Simulation summary

[r2SCAN+rVV10] ZnIn2Te3S [P1]: 1D u_rms(Zn) at 298 K = 0.130 Å, 1D u_rms(In) at 298 K = 0.124 Å, 1D u_rms(Te) at 298 K = 0.118 Å, 1D u_rms(S) at 298 K = 0.120 Å
[r2SCAN] Sr2AgRuO6 [R3]: 1D u_rms(Ag) at 298 K = 0.093 Å, 1D u_rms(Sr) at 298 K = 0.114 Å, 1D u_rms(Ru) at 298 K = 0.081 Å, 1D u_rms(O) at 298 K = 0.124 Å
[r2SCAN] Ag1 Al1 S1 Se1 [Cc]: 1D u_rms(Ag) at 298 K = 0.171 Å, 1D u_rms(Al) at 298 K = 0.105 Å, 1D u_rms(Se) at 298 K = 0.115 Å, 1D u_rms(S) at 298 K = 0.113 Å
[r2SCAN] C4 Hg1 N4 Se4 Zn1 [I-4]: 1D u_rms(Hg) at 298 K = 0.189 Å, 1D u_rms(Zn) at 298 K = 0.182 Å, 1D u_rms(C) at 298 K = 0.183 Å, 1D u_rms(N) at 298 K = 0.209 Å, 1D u_rms(Se) at 298 K = 0.192 Å
[r2SCAN+U] In1 Mg2 Mo1 O6 [P1]: 1D u_rms(Mg) at 298 K = 0.074 Å, 1D u_rms(In) at 298 K = 0.065 Å, 1D u_rms(Mo) at 298 K = 0.056 Å, 1D u_rms(O) at 298 K = 0.075 Å
[r2SCAN] O6 Pd1 Se2 Sr1 [C2/c]: 1D u_rms(Sr) at 298 K = 0.105 Å, 1D u_rms(Pd) at 298 K = 0.096 Å, 1D u_rms(Se) at 298 K = 0.102 Å, 1D u_rms(O) at 298 K = 0.123 Å
[r2SCAN+rVV10] S5 Sn4 [I4/m]: 1D u_rms(Sn) at 298 K = 0.112 Å, 1D u_rms(S) at 298 K = 0.125 Å
[r2SCAN+rVV10] Sr2BiGaS5 [Cmc21]: 1D u_rms(Sr) at 298 K = 0.107 Å, 1D u_rms(Bi) at 298 K = 0.097 Å, 1D u_rms(Ga) at 298 K = 0.097 Å, 1D u_rms(S) at 298 K = 0.102 Å
[r2SCAN+rVV10] trigonal Se [P3121]: 1D u_rms(Se) at 298 K = 0.143 Å
[r2SCAN+rVV10] Ag2 S1 Sn1 Te3 Zn1 [Cm]: 1D u_rms(Ag) at 298 K = 0.191 Å, 1D u_rms(Zn) at 298 K = 0.142 Å, 1D u_rms(Sn) at 298 K = 0.120 Å, 1D u_rms(Te) at 298 K = 0.137 Å, 1D u_rms(S) at 298 K = 0.130 Å
[r2SCAN+rVV10] GaGeAsSe [P3m1]: 1D u_rms(Ga) at 298 K = 0.113 Å, 1D u_rms(Ge) at 298 K = 0.108 Å, 1D u_rms(As) at 298 K = 0.108 Å, 1D u_rms(Se) at 298 K = 0.110 Å
[r2SCAN] wurtz-kesterite Li2ZnSnS4: 1D u_rms(Li) at 298 K = 0.143 Å, 1D u_rms(Zn) at 298 K = 0.116 Å, 1D u_rms(Sn) at 298 K = 0.100 Å, 1D u_rms(S) at 298 K = 0.111 Å
[r2SCAN] Mn1 Se4 Ti1 V1 [Cm]: 1D u_rms(Mn) at 298 K = 0.106 Å, 1D u_rms(Ti) at 298 K = 0.088 Å, 1D u_rms(V) at 298 K = 0.087 Å, 1D u_rms(Se) at 298 K = 0.084 Å
[r2SCAN+rVV10] Ag2 Cd1 Se1 Si1 Te3 [Cm]: 1D u_rms(Ag) at 298 K = 0.200 Å, 1D u_rms(Cd) at 298 K = 0.163 Å, 1D u_rms(Si) at 298 K = 0.114 Å, 1D u_rms(Te) at 298 K = 0.143 Å, 1D u_rms(Se) at 298 K = 0.137 Å
[r2SCAN] Ag2 Li2 S4 Ti1 [I-42m]: 1D u_rms(Li) at 298 K = 0.165 Å, 1D u_rms(Ag) at 298 K = 0.171 Å, 1D u_rms(Ti) at 298 K = 0.096 Å, 1D u_rms(S) at 298 K = 0.127 Å
[r2SCAN+rVV10] In2AlAsSe3 [Cm]: 1D u_rms(In) at 298 K = 0.119 Å, 1D u_rms(Al) at 298 K = 0.109 Å, 1D u_rms(As) at 298 K = 0.103 Å, 1D u_rms(Se) at 298 K = 0.122 Å
[r2SCAN] F1 H3 K1 O3 P1 [P21/c]: 1D u_rms(K) at 298 K = 0.161 Å, 1D u_rms(H) at 298 K = 0.207 Å, 1D u_rms(P) at 298 K = 0.149 Å, 1D u_rms(O) at 298 K = 0.172 Å, 1D u_rms(F) at 298 K = 0.209 Å
[r2SCAN] F6 Ir1 Ru1 [P312]: 1D u_rms(Ru) at 298 K = 0.066 Å, 1D u_rms(Ir) at 298 K = 0.064 Å, 1D u_rms(F) at 298 K = 0.099 Å
[r2SCAN] BaB5O7F3 [Cmc21]: 1D u_rms(Ba) at 298 K = 0.099 Å, 1D u_rms(B) at 298 K = 0.102 Å, 1D u_rms(O) at 298 K = 0.117 Å, 1D u_rms(F) at 298 K = 0.151 Å
[r2SCAN+rVV10] TeO3 [C2/m]: 1D u_rms(Te) at 298 K = 0.078 Å, 1D u_rms(O) at 298 K = 0.094 Å
[r2SCAN] Mg2 O6 Sn1 Ti1 [R3]: 1D u_rms(Mg) at 298 K = 0.070 Å, 1D u_rms(Ti) at 298 K = 0.057 Å, 1D u_rms(Sn) at 298 K = 0.054 Å, 1D u_rms(O) at 298 K = 0.069 Å
[r2SCAN] Cu2 S3 Se1 Si1 Zn1 [Cm]: 1D u_rms(Cu) at 298 K = 0.119 Å, 1D u_rms(Zn) at 298 K = 0.106 Å, 1D u_rms(Si) at 298 K = 0.081 Å, 1D u_rms(Se) at 298 K = 0.089 Å, 1D u_rms(S) at 298 K = 0.088 Å
[r2SCAN+rVV10] Cd2 S1 Te1 [R3m]: 1D u_rms(Cd) at 298 K = 0.156 Å, 1D u_rms(Te) at 298 K = 0.147 Å, 1D u_rms(S) at 298 K = 0.129 Å
[r2SCAN+U] F7 Rb3 U1 [Cm]: 1D u_rms(Rb) at 298 K = 0.154 Å, 1D u_rms(U) at 298 K = 0.119 Å, 1D u_rms(F) at 298 K = 0.169 Å